Calculated properties

According to HSE06 ΔSCF on r²SCAN geometries, a Ga atom (neighbours O at 1.79, 1.86 and 1.87 Å; H at 1.61 Å; nearest metal In at 2.99 Å; 1.61 Å from the defect) at an O vacancy holding two H (charge +2; as one H on metal and a hydroxyl; the missing O was bonded to 1 In and 2 Ga; nearest metals In at 1.8 Å, Ga at 1.8 Å, Ga at 2.7 Å, Ga at 2.9 Å and Ga at 3.5 Å) in amorphous In-Ga-O with In:Ga = 3:1 (remark: not checked against measurements; a learned potential made the glass; without the cell's charged background, about 0.2 eV higher per unit of positive charge) has a Ga 2p core-level binding energy shift relative to the Ga average in the defect-free film of 0.01 eV.

According to CCSD(T)//PBE0-D3(BJ), the gas-phase reaction SnBr4 + HF → SnFBr3 + HBr (remark: not checked against measurements; the barrier from the reactants' complex may be much higher) has a Δ‡H (one step, 298 K, from separated reactants) of 83.9 kJ/mol.

According to PBEsol ΔSCF on r²SCAN+rVV10 geometries, a C atom (in C4F6; bonded to 2 F and C, and to Ge of the surface) of reacted hexafluorobutadiene (inserted into a surface Ge-Si bond) on H:Si0.5Ge0.5(100)-(2×1) with both atoms of every dimer singly H-terminated (at a coverage of 0.82/nm²) (remark: its lab check passed, but had no case like this; one random arrangement of the alloy; other products may be lower) has a C 1s core-level binding energy (CLBE, from the surface's pre-adsorption vacuum level, aligned to one measured peak) of 293.41 eV.

At the r²SCAN+rVV10//rev-vdW-DF2 level, *Mo(OH) → *MoO + *H over Mo(321) (remark: this method puts whole depositions too far uphill) shows an energy of reaction with all species adsorbed separately of -1.26 eV.